Computed values

Within r²SCAN, As2Ca (space group P2_1/m, monoclinic) (at 300 K) is found to have a lattice thermal conductivity along the a axis of 2.3 W m⁻¹ K⁻¹, a lattice thermal conductivity κ_l in the b direction of 5.8 W m⁻¹ K⁻¹ and a κ_L along c of 2.1 W m⁻¹ K⁻¹.
Within r²SCAN, Ru7IrO16 (space group Immm) is found to have an orientation-averaged linear expansion coefficient α(300 K) of 4.3 ppm/K, a linear thermal expansivity α averaged over the range 300–1000 K of 5.7 ppm/K, a direction-averaged linear thermal expansivity at 300 K from a full quasi-harmonic calculation of 4.3 ppm/K, a thermodynamic Gruneisen parameter (300 K) of 1.14, a rate of pressure rise with temperature at constant volume at 300 K of 3.3 MPa/K and a ZPE-induced relative change in equilibrium volume of 0.68 % of volume.